Calculated properties

At the DFT-r2SCAN level, monoclinic Sn2MgAgSe4 in P2/m shows a unscreened plasma energy of free electrons of 3.02 eV, a least unscreened plasma energy over polarisations of 2.69 eV, a lowest plasmon of 15.90 eV, an interband onset of 0.62 eV, a sunlight absorbed by an opaque piece of 63 % and a daylight through a 10 nm film of 44 %.
At the DFT-r2SCAN level, ε1-Cu3Ge shows a unscreened plasma energy of free electrons of 7.05 eV, a least unscreened plasma energy over polarisations of 6.40 eV, a plasmonic quality −ε1/ε2 at 633 nm of 0.04, a sunlight absorbed by an opaque piece of 32 %, a daylight through a 10 nm film of 24 % and a mean interband ε2 from 800 to 2500 nm of 23.
According to DFT-r2SCAN, orthorhombic Au2Mg3Sc in Pmc2_1 has a unscreened plasma energy of free electrons of 3.87 eV, a least unscreened plasma energy over polarisations of 3.09 eV, a lowest plasmon of 11.53 eV, a plasmonic quality −ε1/ε2 at 633 nm of 0.65, a sunlight absorbed by an opaque piece of 31 % and a daylight through a 10 nm film of 25 %.
At the DFT-r2SCAN level, orthorhombic Zn5Pd2Mg in Pbam shows a unscreened plasma energy of free electrons of 7.78 eV, a least unscreened plasma energy over polarisations of 7.55 eV, a lowest plasmon of 13.05 eV, a plasmonic quality −ε1/ε2 at 633 nm of 0.99, a sunlight absorbed by an opaque piece of 22 % and a daylight through a 10 nm film of 34 %.
At the DFT-r2SCAN level, tetragonal Fe4VHf3 in P4/mmm shows a unscreened plasma energy of free electrons of 4.07 eV, a least unscreened plasma energy over polarisations of 3.65 eV, a lowest plasmon of 16.11 eV, a sunlight absorbed by an opaque piece of 45 %, a daylight through a 10 nm film of 22 % and a width of hyperbolic range of 0.00 eV.
At the DFT-r2SCAN level, Zr6AlC4 in Cmcm shows a unscreened plasma energy of free electrons of 2.98 eV, a least unscreened plasma energy over polarisations of 1.94 eV, a lowest plasmon of 19.12 eV, a sunlight absorbed by an opaque piece of 52 %, a daylight through a 10 nm film of 28 % and a width of hyperbolic range of 0.00 eV.
At the DFT-r2SCAN level, Ta2Te in C2/m shows a unscreened plasma energy of free electrons of 2.33 eV, a least unscreened plasma energy over polarisations of 2.14 eV, a lowest plasmon of 20.75 eV, a sunlight absorbed by an opaque piece of 45 %, a daylight through a 10 nm film of 24 % and a width of hyperbolic range of 0.00 eV.
At the DFT-r2SCAN level, filled skutterudite LaRu4As12 in Im-3 shows a unscreened plasma energy of free electrons of 1.62 eV, a lowest plasmon of 18.23 eV, a sunlight absorbed by an opaque piece of 55 %, a daylight through a 10 nm film of 21 % and a mean interband ε2 from 800 to 2500 nm of 6.4.
At the DFT-r2SCAN level, tetragonal Mn5WTa4 in P4/mmm shows a unscreened plasma energy of free electrons of 4.06 eV, a least unscreened plasma energy over polarisations of 3.33 eV, a lowest plasmon of 23.23 eV, a sunlight absorbed by an opaque piece of 43 %, a daylight through a 10 nm film of 10 % and a width of hyperbolic range of 0.00 eV.
At the r2SCAN+rVV10 level, Ba2GaSb2 in Ibam shows a unscreened plasma energy of free electrons of 2.05 eV, a least unscreened plasma energy over polarisations of 1.19 eV, a lowest plasmon of 9.80 eV, an interband onset of 0.35 eV, a sunlight absorbed by an opaque piece of 64 % and a daylight through a 10 nm film of 38 %.
At the DFT-r2SCAN level, tetragonal PdNi2Cr in P4/mmm shows a unscreened plasma energy of free electrons of 3.96 eV, a least unscreened plasma energy over polarisations of 3.02 eV, a plasmonic quality −ε1/ε2 at 633 nm of 0.39, a sunlight absorbed by an opaque piece of 30 %, a daylight through a 10 nm film of 16 % and a width of hyperbolic range of 0.00 eV.
At the DFT-r2SCAN level, tetragonal Sn2PtBaSi in I4mm shows a unscreened plasma energy of free electrons of 4.14 eV, a least unscreened plasma energy over polarisations of 3.93 eV, a lowest plasmon of 12.62 eV, a sunlight absorbed by an opaque piece of 43 %, a daylight through a 10 nm film of 21 % and a width of hyperbolic range of 0.00 eV.
According to DFT-r2SCAN, hexagonal AlSc4N2S in P-6m2 has a unscreened plasma energy of free electrons of 3.41 eV, a least unscreened plasma energy over polarisations of 1.13 eV, a lowest plasmon of 14.37 eV, a sunlight absorbed by an opaque piece of 55 %, a daylight through a 10 nm film of 36 % and a width of hyperbolic range of 0.00 eV.
According to DFT-r2SCAN, CeCo4B4-type Rh4YB4 has a unscreened plasma energy of free electrons of 3.72 eV, a least unscreened plasma energy over polarisations of 3.15 eV, a sunlight absorbed by an opaque piece of 44 %, a daylight through a 10 nm film of 24 % and a mean interband ε2 from 800 to 2500 nm of 31.
At the DFT-r2SCAN level, hexagonal ScPa2B6C3 in P6/mmm shows a unscreened plasma energy of free electrons of 3.46 eV, a least unscreened plasma energy over polarisations of 3.21 eV, a lowest plasmon of 7.99 eV, a sunlight absorbed by an opaque piece of 50 %, a daylight through a 10 nm film of 31 % and a width of hyperbolic range of 0.00 eV.
At the DFT-r2SCAN level, tetragonal Zn2Zr3Hf in P4/mmm shows a unscreened plasma energy of free electrons of 3.35 eV, a least unscreened plasma energy over polarisations of 1.89 eV, a lowest plasmon of 15.90 eV, a plasmonic quality −ε1/ε2 at 633 nm of 0.19, a sunlight absorbed by an opaque piece of 41 % and a daylight through a 10 nm film of 25 %.
At the DFT-r2SCAN level, tetragonal SnNbZr2 in P4/mmm shows a unscreened plasma energy of free electrons of 3.82 eV, a least unscreened plasma energy over polarisations of 3.53 eV, a lowest plasmon of 17.31 eV, a sunlight absorbed by an opaque piece of 43 %, a daylight through a 10 nm film of 20 % and a width of hyperbolic range of 0.00 eV.
At the DFT-r2SCAN level, trigonal Ni2PaCaP2 in P-3m1 shows a unscreened plasma energy of free electrons of 1.94 eV, a least unscreened plasma energy over polarisations of 1.07 eV, a lowest plasmon of 17.06 eV, a sunlight absorbed by an opaque piece of 54 %, a daylight through a 10 nm film of 26 % and a width of hyperbolic range of 0.00 eV.
At the DFT-r2SCAN level, Hf4GeAs in P4/mcc shows a unscreened plasma energy of free electrons of 3.86 eV, a least unscreened plasma energy over polarisations of 2.30 eV, a lowest plasmon of 18.81 eV, a sunlight absorbed by an opaque piece of 46 %, a daylight through a 10 nm film of 24 % and a width of hyperbolic range of 0.00 eV.
At the DFT-r2SCAN level, tetragonal AlCo2Nb2 in P4/mbm shows a unscreened plasma energy of free electrons of 2.78 eV, a least unscreened plasma energy over polarisations of 2.60 eV, a lowest plasmon of 18.15 eV, a sunlight absorbed by an opaque piece of 40 %, a daylight through a 10 nm film of 13 % and a width of hyperbolic range of 0.00 eV.
At the DFT-r2SCAN level, orthorhombic In3Zn3Sc2 in Pmmm shows a unscreened plasma energy of free electrons of 5.45 eV, a least unscreened plasma energy over polarisations of 5.19 eV, a lowest plasmon of 12.69 eV, a plasmonic quality −ε1/ε2 at 633 nm of 0.01, a sunlight absorbed by an opaque piece of 38 % and a daylight through a 10 nm film of 16 %.
At the DFT-r2SCAN level, orthorhombic Zn5NiLa2 in Cmcm shows a unscreened plasma energy of free electrons of 3.11 eV, a least unscreened plasma energy over polarisations of 2.53 eV, a lowest plasmon of 12.52 eV, a plasmonic quality −ε1/ε2 at 633 nm of 0.48, a sunlight absorbed by an opaque piece of 33 % and a daylight through a 10 nm film of 26 %.
At the DFT-r2SCAN level, tetragonal AlPd2MgSr in I-4m2 shows a unscreened plasma energy of free electrons of 5.41 eV, a least unscreened plasma energy over polarisations of 4.81 eV, a lowest plasmon of 10.51 eV, a plasmonic quality −ε1/ε2 at 633 nm of 1.6, a sunlight absorbed by an opaque piece of 28 % and a daylight through a 10 nm film of 43 %.
According to DFT-r2SCAN, orthorhombic Ag2Ca in Cmcm has a unscreened plasma energy of free electrons of 5.36 eV, a least unscreened plasma energy over polarisations of 4.65 eV, a lowest plasmon of 8.02 eV, a plasmonic quality −ε1/ε2 at 633 nm of 1.7, a sunlight absorbed by an opaque piece of 23 % and a daylight through a 10 nm film of 46 %.